First-principles data

F⁺ fragment ion production via e⁻ + AlF(NH2)2 → Al(NH2)2 + F⁺ + 2e⁻ in the gas phase / B2GP-PLYP-D3(BJ)//ωB97X-D3(BJ) (remark: not checked against measurements) / thermochemical threshold at 0 K 24.21 eV
gas-phase dissociation SiF(OMe)2 → Si(OMe)2 + F / B2GP-PLYP-D3(BJ)//ωB97X-D3(BJ) (remark: not checked against measurements) / bond cleavage energy at 0 K 4.53 eV